Simulation summary

indium gallium zinc oxide (InGaZnO4) (space group #10), Sn–vacancy defect pair (Sn_Ga–V_O), with its cations ordered, on the O site with 2 Ga + 2 Zn neighbours at a mean 1.99 Å, net spin 1 μB at charge +2 and 0 μB at charge +1 by HISS (remark: one charge is never the lowest (negative U); the pair isn't bound at some charges; such values missed their lab check) => relaxation energy (charge +2, from the geometry of charge +1) 1.15 eV, Huang Rhys factor (charge +2, from the geometry of charge +1) 46, effective phonon energy (charge +2, along the +2/+1 configuration coordinate) 21 meV, relaxation energy (charge +1, from the geometry of charge +2) 1.21 eV, Huang Rhys factor (charge +1, from the geometry of charge +2) 45, effective phonon energy (charge +1, along the +2/+1 configuration coordinate) 23 meV
alpha-Al2O3 (space group R-3c), Fe on Al's site, net spin 3 μB at charge +2 and 2 μB at charge +1 by DFT (r2SCAN) (remark: such values missed their lab check) => relaxation energy (charge +2, from the geometry of charge +1) 0.77 eV, Huang Rhys factor (charge +2, from the geometry of charge +1) 9.1, effective phonon energy (charge +2, along the +2/+1 configuration coordinate) 70 meV, relaxation energy (charge +1, from the geometry of charge +2) 0.85 eV, Huang Rhys factor (charge +1, from the geometry of charge +2) 9.6, effective phonon energy (charge +1, along the +2/+1 configuration coordinate) 75 meV
monoclinic HfO2 (space group P21/c), Sr on Hf's site, net spin 0 μB at charge 0 and 1 μB at charge -1, in a metastable form at charge -1 by DD-r²SCAN (remark: one charge is never the lowest (negative U); such values missed their lab check) => relaxation energy (charge -1, from the geometry of charge 0) 4.30 eV
β-trisilicon tetranitride (space group #176), Se replacing N, on the N site with 3 Si neighbours at a mean 1.74 Å, net spin 0 μB at charge +1 and 1 μB at charge 0, in a metastable form at charge 0 by hybrid DFT (HSE06) (remark: one charge is never the lowest (negative U); from an extrapolated curve; such values missed their lab check) => relaxation energy (charge 0, from the geometry of charge +1) 1.24 eV, Huang Rhys factor (charge 0, from the geometry of charge +1) 21
sinoite (disilicon dinitride oxide), vacancy on the Si sublattice, net spin 0 μB at charge -2 and 1 μB at charge -3, in a metastable form at charge -2 by HISS (remark: a lower electronic state was found; such values missed their lab check) => relaxation energy (charge -2, from the geometry of charge -3) 2.47 eV, relaxation energy (charge -3, from the geometry of charge -2) 4.29 eV
α-quartz silicon(IV) oxide (space group #154), Au interstitial, net spin 1 μB at charge +2 and 0 μB at charge +1 by hybrid DFT (HSE06) (remark: such values missed their lab check) => relaxation energy (charge +2, from the geometry of charge +1) 1.04 eV, Huang Rhys factor (charge +2, from the geometry of charge +1) 28, effective phonon energy (charge +2, along the +2/+1 configuration coordinate) 28 meV, relaxation energy (charge +1, from the geometry of charge +2) 1.17 eV, Huang Rhys factor (charge +1, from the geometry of charge +2) 34, effective phonon energy (charge +1, along the +2/+1 configuration coordinate) 26 meV
elemental silicon (Si), Mg at a substitutional site, net spin 3 μB at charge +1 and 2 μB at charge 0 by HISS (remark: the spin is unsure; such values missed their lab check) => relaxation energy (charge +1, from the geometry of charge 0) 0.17 eV, Huang Rhys factor (charge +1, from the geometry of charge 0) 6.3, effective phonon energy (charge +1, along the +1/0 configuration coordinate) 28 meV, relaxation energy (charge 0, from the geometry of charge +1) 0.18 eV, Huang Rhys factor (charge 0, from the geometry of charge +1) 6.0, effective phonon energy (charge 0, along the +1/0 configuration coordinate) 30 meV
germanium (Ge), Zn interstitial, net spin 1 μB at charge +1 and 0 μB at charge 0 by HISS (remark: such values missed their lab check) => relaxation energy (charge +1, from the geometry of charge 0) 0.01 eV, Huang Rhys factor (charge +1, from the geometry of charge 0) 0.58, effective phonon energy (charge +1, along the +1/0 configuration coordinate) 21 meV, relaxation energy (charge 0, from the geometry of charge +1) 0.01 eV, Huang Rhys factor (charge 0, from the geometry of charge +1) 0.57, effective phonon energy (charge 0, along the +1/0 configuration coordinate) 21 meV
4H-carborundum (space group #186), Cl–vacancy defect pair (Cl_C–V_C), on the hexagonal site of C and the hexagonal site of C, net spin 1 μB at charge +2 and 0 μB at charge +1, in a metastable form at charge +2 by DD-r²SCAN (remark: such values missed their lab check) => relaxation energy (charge +2, from the geometry of charge +1) 0.52 eV, Huang Rhys factor (charge +2, from the geometry of charge +1) 11, effective phonon energy (charge +2, along the +2/+1 configuration coordinate) 41 meV, relaxation energy (charge +1, from the geometry of charge +2) 0.56 eV, Huang Rhys factor (charge +1, from the geometry of charge +2) 11, effective phonon energy (charge +1, along the +2/+1 configuration coordinate) 45 meV
zinc-blende GeSi, Co replacing Si, an ordered alloy, net spin 1 μB at charge 0 and 2 μB at charge -1 by DD-r²SCAN (remark: may be a broken-symmetry spin state; such values missed their lab check) => relaxation energy (charge 0, from the geometry of charge -1) 0.06 eV, Huang Rhys factor (charge 0, from the geometry of charge -1) 4.3, effective phonon energy (charge 0, along the 0/-1 configuration coordinate) 13 meV, relaxation energy (charge -1, from the geometry of charge 0) 0.08 eV, Huang Rhys factor (charge -1, from the geometry of charge 0) 5.5, effective phonon energy (charge -1, along the 0/-1 configuration coordinate) 14 meV
gallium monophosphide (GaP), Ru replacing Ga, net spin 0 μB at charge +1 and 1 μB at charge 0 by HISS (remark: such values missed their lab check) => relaxation energy (charge +1, from the geometry of charge 0) 0.23 eV, Huang Rhys factor (charge +1, from the geometry of charge 0) 11, effective phonon energy (charge +1, along the +1/0 configuration coordinate) 20 meV, relaxation energy (charge 0, from the geometry of charge +1) 0.24 eV, Huang Rhys factor (charge 0, from the geometry of charge +1) 11, effective phonon energy (charge 0, along the +1/0 configuration coordinate) 21 meV
zinc monoxide (ZnO), vacancy on the Zn sublattice, net spin 3 μB at charge +1 and 2 μB at charge 0 by DD-r²SCAN (remark: such values missed their lab check) => relaxation energy (charge +1, from the geometry of charge 0) 0.76 eV, Huang Rhys factor (charge +1, from the geometry of charge 0) 25, effective phonon energy (charge +1, along the +1/0 configuration coordinate) 25 meV, relaxation energy (charge 0, from the geometry of charge +1) 0.93 eV, Huang Rhys factor (charge 0, from the geometry of charge +1) 27, effective phonon energy (charge 0, along the +1/0 configuration coordinate) 29 meV
gallium mononitride (GaN), vacancy–H defect pair (V_N–H_i), net spin 0 μB at charge +2 and 1 μB at charge +1 by DD-r²SCAN (remark: one charge is never the lowest (negative U); from an extrapolated curve; such values missed their lab check) => relaxation energy (charge +1, from the geometry of charge +2) 1.11 eV
bixbyite In2O3 (space group Ia-3), S on O's site, net spin 0 μB at charge +6 and 1 μB at charge +5 by DD-r²SCAN (remark: it has rearranged away from the named sites; the same atoms are lower as another defect; a lower electronic state was found; one charge is never the lowest (negative U); an unsure charge correction; such values missed their lab check) => relaxation energy (charge +6, from the geometry of charge +5) 3.41 eV
zinc-blende InP (space group F-43m), Au on In's site, net spin 2 μB at charge 0 and 1 μB at charge -1 by DFT (r2SCAN) (remark: the spin is unsure; such values missed their lab check) => relaxation energy (charge 0, from the geometry of charge -1) 0.11 eV, Huang Rhys factor (charge 0, from the geometry of charge -1) 8.6, effective phonon energy (charge 0, along the 0/-1 configuration coordinate) 10 meV, relaxation energy (charge -1, from the geometry of charge 0) 0.11 eV, Huang Rhys factor (charge -1, from the geometry of charge 0) 8.9, effective phonon energy (charge -1, along the 0/-1 configuration coordinate) 10 meV
monoclinic zirconium(IV) oxide (space group #14), Co replacing Zr, net spin 4 μB at charge +1 and 5 μB at charge 0 by DFT (r2SCAN) (remark: the same atoms are lower as another defect; the spin is unsure; from an extrapolated curve; such values missed their lab check) => relaxation energy (charge +1, from the geometry of charge 0) 0.93 eV, Huang Rhys factor (charge +1, from the geometry of charge 0) 28
beta-Ga2O3 (space group C2/m), C on O's site, on the O site with 3 Ga neighbours at a mean 1.91 Å, net spin 1 μB at charge +3 and 0 μB at charge +2, in a metastable form at charge +2 by HISS (remark: it has rearranged away from the named sites; one charge is never the lowest (negative U); such values missed their lab check) => relaxation energy (charge +3, from the geometry of charge +2) 1.73 eV, Huang Rhys factor (charge +3, from the geometry of charge +2) 64, effective phonon energy (charge +3, along the +3/+2 configuration coordinate) 24 meV, relaxation energy (charge +2, from the geometry of charge +3) 1.94 eV, Huang Rhys factor (charge +2, from the geometry of charge +3) 49, effective phonon energy (charge +2, along the +3/+2 configuration coordinate) 36 meV
diamond (carbon), Ni at a substitutional site, net spin 2 μB at charge 0 and 3 μB at charge -1 by DD-r²SCAN (remark: the spin is unsure; such values missed their lab check) => relaxation energy (charge 0, from the geometry of charge -1) 0.19 eV, Huang Rhys factor (charge 0, from the geometry of charge -1) 3.9, effective phonon energy (charge 0, along the 0/-1 configuration coordinate) 50 meV, relaxation energy (charge -1, from the geometry of charge 0) 0.20 eV, Huang Rhys factor (charge -1, from the geometry of charge 0) 4.0, effective phonon energy (charge -1, along the 0/-1 configuration coordinate) 51 meV